transition-state theory on optB88-vdW//r²SCAN+rVV10 gives the reaction O-H* + SiH2(NEt2)2 → O-SiH2(NEt2)* + HNEt2 (SiH2(NEt2)2 = bis(diethylamino)silane) on non-crystalline SiO2 with 4.1 surface OH groups per square nanometer (supercell area 1.45 nm², p_gas = 10 Pa) (remark: r2SCAN+rVV10 missed its lab check on sticking probabilities; one patch of a glass that a learned potential made; the reference surface relaxed to a lower form; the slab has a lower form) a log10 of the net rate per site in s⁻¹, ignoring competing reactions (150 °C) of 4.3, a log10 of the net rate per site in s⁻¹, ignoring competing reactions (250 °C) of 4.2, a log10 of the net rate per site in s⁻¹, ignoring competing reactions (350 °C) of 3.9 and a log10 of the net rate per site in s⁻¹, ignoring competing reactions (450 °C) of 3.1.